Simulation summary

At the r2SCAN+U+rVV10 level, CoSbF6 (R-3) shows a volume of 13 Å³/atom.

At the DFT-r2SCAN level, LaGa3O3 (P1) shows a volume of 14 Å³/atom.

At the r2SCAN+rVV10 level, ZnBeTe2 (I-42d) shows a volume of 25 Å³/atom.

According to r2SCAN+rVV10, Lu4O5 (I212121) has a volume of 15 Å³/atom.

At the DFT-r2SCAN level, Al4Si3 (R3) shows a volume of 15 Å³/atom.

At the DFT-r2SCAN level, Mn5CoGe2 (Amm2) shows a volume of 14 Å³/atom.

At the DFT-r2SCAN level, RbTiCdAs2 (Pbcm) shows a volume of 25 Å³/atom.

At the DFT-PBEsol level, Ni2Pd6Te (I4/mmm) shows a volume of 15 Å³/atom.